Calculated properties

crystal	space group	theory	net moment [μB/atom]
BePb3O4	P6_3	DFT-r2SCAN	0.0